First-principles data

Compound, Case, Functional, Remark, Result
single-layer NbOBr2 with the NbOI2-type structure, "at -2% strain along the metal-oxygen chain axis with the other axis held, relaxed from a polar start", DFT (LDA), not checked against measurements; it has no polar well, lattice constant along the metal-oxygen chain axis 3.738 Å; lattice constant along the halogen-bridged axis 6.903 Å; thickness between its outer atomic planes 4.15 Å; metal dimerization (long minus short metal-metal distance across the halogen bridges) 0.958 Å; 2D stress along the metal-oxygen chain axis (positive if tensile) -4.53 N/m; 2D stress along the halogen-bridged axis (positive if tensile) 0.05 N/m
single-layer NbOCl2 with the NbOI2-type structure, relaxed from an initially polar configuration at a biaxial strain of +4%, r²SCAN+rVV10, not checked against measurements, lattice constant along the metal-oxygen chain axis 4.020 Å; lattice constant along the halogen-bridged axis 6.947 Å; thickness between its outer atomic planes 3.83 Å; metal dimerization (long minus short metal-metal distance across the halogen bridges) 0.918 Å; in-plane 2D polarization 228 pC/m; effective charge of a metal atom over its polar displacement 8.5 e
NbOI2-type phase of monolayer NbOI2, "at +2% strain along the metal-oxygen chain axis with the other axis held, relaxed from a polar start", DFT-r2SCAN, not checked against measurements, lattice constant along the metal-oxygen chain axis 3.994 Å; lattice constant along the halogen-bridged axis 7.550 Å; thickness between its outer atomic planes 4.58 Å; metal dimerization (long minus short metal-metal distance across the halogen bridges) 1.272 Å; in-plane 2D polarization 185 pC/m; effective charge of a metal atom over its polar displacement 8.6 e